Calculated properties

| Crystal | Symmetry | Theory | Mean atomic volume [A^3/atom] |
|---|---|---|---|
| LuOCl (lutetium oxychloride) | P4/nmm | r²SCAN+D4 | 15.9 |